Ru(0001)-p(2×2)-O (θ = 1/4, hcp sites), surface Ru atom (bonded to H and 9 Ru, and to Si of the adsorbate; 1.1 Å below the adsorbate-free surface's top heavy atom) beside reacted SiH2(NMe2)2 (split into C4H12N2Si (on O and Ru) and 2 × H (on Ru)), coverage 0.99 × 10¹⁴ cm⁻² by r2SCAN ΔSCF on r2SCAN+rVV10 geometries (remark: its lab check passed, but had no case like this; other products may be lower) => Ru 3d5/2 binding energy (referenced to the Fermi level, calibrated to one measured line) 279.70 eV, ΔE_B(Ru 3d5/2) relative to the substrate line -0.29 eV, Ru 3d5/2 initial-state shift vs. the substrate line -0.43 eV, final-state component of the Ru 3d5/2 CLS (referenced to the substrate line) 0.14 eV